Calculated properties

We ran rev-vdW-DF2 on the band of the antisymmetric C-H stretch of CH3 bonded to C (the 3rd highest in wavenumber of 3 such; one mode per cell) at the reacting site after the step ZnEt2 → ZnEt* + Et* on bare molybdenum (110) substrate (in-plane cell area of 1.1 nm²) (remark: not checked against measurements; the product may have lower forms) and found that its out-of-plane IR intensity per cell is 28 km/mol.
When NH adsorbed on Al-terminated Ni2Al3(10-11) is calculated with rev-vdW-DF2, the d_min(N–Al), adsorbate N to surface Al is 1.96 Å and the N–H bond distance in the adsorbate is 1.03 Å.
When the gas-phase reaction WEtCl5 → WCl5 + Et is calculated with a collision-limit estimate on ωB97M(2)//PBE0-D3(BJ) (remark: not checked against measurements; spin-orbit coupling is treated only roughly), the upper bound on log10(k∞/s⁻¹) at 400 °C is 11.9.
When the (La_Zr–P_Si) defect complex in zircon-type ZrSiO₄ (lowest formation energy configuration for each q) is calculated with HSEsol (remark: not checked against measurements), the algebraically smallest eigenvalue of Pij, the elastic dipole tensor, in the 0 charge state (positive if the crystal expands) is 18.5 eV, the P2 (q = 0), elastic dipole tensor eigenvalue with P1 ≤ P2 ≤ P3 (positive for expansion) is 22.9 eV and the largest principal value of the elastic dipole tensor in charge state 0 (positive for lattice expansion) is 23.2 eV.
We ran RPBE on r2SCAN geometries on vacancy-mediated nickel diffusion in NbN (P6̄m2) (on the N sublattice, in a pair with one N vacancy) (remark: the same calculation in r2SCAN missed its lab check) and found that its Q at fixed vacancy concentration is 1.65 eV.
When a surface Ta atom (bonded to H and 10 Ta, and to C and Pt of the adsorbate; level with the adsorbate-free surface's top heavy atom) beside reacted Pt(MeCp)Me3 (split into C8H13Pt (on Ta) and CH3 (on Ta)) on bare Ta(110) slab (adsorption density 0.81 nm⁻²) is calculated with r2SCAN on r2SCAN+rVV10 geometries (remark: other products may be lower), the Bader effective charge of tantalum in the ground state is 0.28 e and the Q_Bader of Ta (final state, incl. core-hole charge) is -0.47 e.
When an extra Pt atom in amorphous Al2O3 (charge +2, mean over cells' lowest sites) is calculated with r2SCAN (remark: a learned potential made the glass), the Bader charge of Pt is 0.76 e and the spin moment of the whole cell (N↑ − N↓) is 0.0 Bohr magnetons.
When a loss peak (mostly the O-H stretch of hydrogen-bonded OH bonded to Si) in the infrared difference spectrum (after less before, reacting groups only, field normal to the surface, 20 cm-1 line width) of the step O-H* + SiMe3(OMe) → O-SiMe2(OMe)* + CH4 on amorphous SiO2 with 4.1 OH per nm² (1.5 nm² cell) is calculated with r2SCAN+rVV10 (remark: not checked against measurements; one small patch, and a learned potential made the glass; the product may have lower forms), the per-cell reduction in infrared intensity IIR, from peak height as a single-line equivalent is 30 km/mol.